Calculated properties

| crystal | system | method | remark | result |
|---|---|---|---|---|
| amorphous indium gallium zinc oxide with an atomic ratio of In:Ga:Zn = 1:3:6 | O atom (bonded to 2 Ga and 1 Zn; 3.84 Å from the defect) at interstitial H (charge -1; as H on metal; nearest metals Zn at 1.6 Å, Zn at 1.7 Å, Zn at 2.9 Å, Zn at 3.1 Å and Zn at 3.2 Å) | HSE06 on r²SCAN geometries | such values missed their lab check; a learned potential made the glass; usually not the lowest form at this charge; includes a lasting rearrangement of the glass | quadrupole coupling C_Q of ¹⁷O 4.77 MHz |
| a-Ga-Zn-O (cation ratio Ga:Zn = 1:1) | O atom (bonded to 1 Ga and 3 Zn; 2.92 Å from the defect) at interstitial H (charge -1; as a hydroxyl; nearest metals Zn at 2.2 Å, Zn at 2.5 Å, Ga at 2.7 Å, Ga at 2.8 Å and Ga at 3.0 Å) | HSE06 on r²SCAN geometries | such values missed their lab check; a learned potential made the glass; metals trap two of the electrons | quadrupole coupling C_Q of ¹⁷O 2.97 MHz |
| amorphous indium gallium zinc oxide with an atomic ratio of In:Ga:Zn = 1:2:1 | O atom (bonded to 1 Ga and 2 Zn; 2.69 Å from the defect) at an O vacancy holding two H (charge 0; as two H on metals; the missing O was bonded to 1 In, 1 Ga and 1 Zn; nearest metals Zn at 1.8 Å, Ga at 2.1 Å, In at 2.6 Å, Ga at 3.1 Å and Ga at 3.2 Å) | LAK on r²SCAN geometries | such values missed their lab check; a learned potential made the glass | quadrupole coupling C_Q of ¹⁷O 5.47 MHz |
| a-In-Zn-O (cation ratio In:Zn = 1:1) | O atom (bonded to 1 In and 2 Zn at 1.88 to 2.04 Å), quenched sample no. 5, free of defects | HSE06 on r²SCAN geometries | such values missed their lab check; a learned potential made the glass | quadrupole coupling C_Q of ¹⁷O 3.68 MHz |
| amorphous In-Ga-Zn oxide (In:Ga:Zn = 2:3:1) | O atom (bonded to 2 In and 1 Ga; 2.56 Å from the defect) at an O vacancy with one H 4.2 Å away (charge -1; as H on metal; the missing O was bonded to 2 In and 2 Ga; the metals nearest to the vacant site are In at 1.6 Å, Zn at 1.8 Å, Ga at 1.9 Å, Ga at 3.1 Å and Ga at 3.6 Å) | HSE06 on r²SCAN geometries | such values missed their lab check; a learned potential made the glass; it may ionize in a larger cell; metals trap two of the electrons, and in HSE06 such forms are almost never as stable as charge +1 | quadrupole coupling C_Q of ¹⁷O 5.22 MHz |
| amorphous InGaZnO4 (cooled at 3 K/ps) | O atom (bonded to 1 In and 2 Ga at 1.84 to 2.05 Å), defect-free, quenched sample 6 | r2SCAN | such values missed their lab check; a learned potential made the glass | quadrupole coupling C_Q of ¹⁷O 5.48 MHz; field-gradient asymmetry η 0.28 |
| amorphous indium gallium zinc oxide with an atomic ratio of In:Ga:Zn = 5:1:6 | O atom (bonded to 1 Ga and 2 Zn; 2.77 Å from the defect) at an O vacancy with one H 2.6 Å away (charge -1; as H on metal; the missing O was bonded to 2 In and 2 Zn; the metals nearest to the vacant site are In at 1.6 Å, In at 1.9 Å, Zn at 2.6 Å, Zn at 2.7 Å and Zn at 2.9 Å) | LAK on r²SCAN geometries | such values missed their lab check; a learned potential made the glass; it may ionize in a larger cell; metals trap two of the electrons, and in HSE06 such forms are almost never as stable as charge +1 | quadrupole coupling C_Q of ¹⁷O 3.30 MHz |
| a-Ga-Zn-O (cation ratio Ga:Zn = 5:1) | O atom (bonded to 2 Ga and 1 Zn; 2.77 Å from the defect) at an O vacancy holding one H (charge -1; as H on metal; the missing O was bonded to 3 Ga; nearest metals Ga at 1.5 Å, Ga at 1.5 Å, Ga at 1.8 Å, Ga at 3.3 Å and Ga at 3.5 Å) | LAK on r²SCAN geometries | such values missed their lab check; a learned potential made the glass; metals trap two of the electrons | quadrupole coupling C_Q of ¹⁷O 5.08 MHz |
| amorphous-phase Ga2O3 | O atom (bonded to 3 Ga at 1.79 to 1.92 Å), quenched sample no. 5, free of defects | HSE06 on r²SCAN geometries | such values missed their lab check; a learned potential made the glass | quadrupole coupling C_Q of ¹⁷O 4.69 MHz |
| a-In-Zn-O (cation ratio In:Zn = 1:3) | O atom (bonded to 1 In and 3 Zn; 2.69 Å from the defect) at an O vacancy (charge +2; the missing O was bonded to 1 In and 3 Zn; nearest metals Zn at 2.3 Å, Zn at 2.3 Å, Zn at 2.5 Å, In at 2.5 Å and Zn at 3.1 Å) | LAK on r²SCAN geometries | such values missed their lab check; a learned potential made the glass; includes a lasting rearrangement of the glass | quadrupole coupling C_Q of ¹⁷O 3.18 MHz |
| a-Ga-Zn-O (cation ratio Ga:Zn = 1:2) | O atom (bonded to 1 Ga and 2 Zn at 1.80 to 1.95 Å), quenched sample no. 4, free of defects | HSE06 on r²SCAN geometries | such values missed their lab check; a learned potential made the glass | quadrupole coupling C_Q of ¹⁷O 5.10 MHz |
| amorphous indium gallium zinc oxide with an atomic ratio of In:Ga:Zn = 2:1:3 | O atom (bonded to 2 In and 1 Zn; 2.81 Å from the defect) at an O vacancy (charge 0; the missing O was bonded to 3 In and 1 Zn; nearest metals In at 1.7 Å, Zn at 1.9 Å, In at 2.5 Å, In at 2.6 Å and In at 3.2 Å) | LAK on r²SCAN geometries | such values missed their lab check; a learned potential made the glass; includes a lasting rearrangement of the glass | quadrupole coupling C_Q of ¹⁷O 5.24 MHz |